DFT results

formula	case	theory	remark	result
Cu on the W site at the coincidence interface between tetragonal WSi2(110) and N-terminated TiN(111)	one impurity atom per 0.71 nm², near-coincidence match of 4:9 surface cells, in-plane rotation 0.2°, misfit accommodated by straining TiN 1.2% and 0.4%	r²SCAN	not checked against measurements; an idealized interface, with no sites tried inside the TiN; the fracture surfaces are metastable	free-surface segregation energy from a substitutional site in bulk WSi2 (negative if bound) (solute on the TiN fracture surface) -3.74 eV
Si-site P at the commensurate WSi2(110)/TaN(0001) heterointerface, with tetragonal WSi2 and Ta-terminated TaN of WC type	one impurity atom per 0.71 nm², near-coincidence match of 4:9 surface cells, in-plane rotation 0.2°, misfit accommodated by straining TaN 3.1% and 2.3%	r²SCAN	not checked against measurements; an idealized interface, with no sites tried inside the TaN; the host has moments that may be an artifact; the conductor would break within itself first	free-surface segregation energy from a substitutional site in bulk WSi2 (negative if bound) (solute on the WSi2 fracture surface) -0.64 eV